{"compound": "clean Ru(0001) surface", "system": "pentakis(dimethylamido)tantalum adsorbed on a full inhibitor layer of acetylacetone (enol) (bound by Hacac → C5H7O2* + ½ H2; 2.5 per nm²), less one molecule per cell,, in-plane cell area 1.57 nm²", "method": "r2SCAN+rVV10", "remark": "not checked against measurements", "energy of molecular adsorption, with negative values meaning bound [eV]": -1.17}
{"compound": "clean Cu(111) surface", "system": "butylphosphonic acid adsorbed, in-plane cell area 1.48 nm²", "method": "r2SCAN+rVV10", "energy of molecular adsorption, with negative values meaning bound [eV]": -1.35}